Calculated properties

At the r2SCAN with a full core hole level, an O atom (neighbours Ga at 1.83 Å (which has 4 O), Zn at 1.86 Å (3 O), Ga at 1.92 Å (3 O); 2.27 Å from the defect) at an O vacancy (charge 0; the missing O was bonded to 1 In, 1 Ga and 1 Zn; nearest metals Ga at 1.5 Å, In at 1.9 Å, Zn at 2.2 Å, Ga at 3.3 Å and Ga at 3.4 Å) in a-InGaZnO4 at a low density of 4.75 g/cm³ (remark: such values missed their lab check; a learned potential made the glass) shows a defect-induced shift of the same atom's O K-edge onset of 0.09 eV and an E_centroid(with defect) − E_centroid(without defect) for the same atom's O K-edge absorption of 0.17 eV.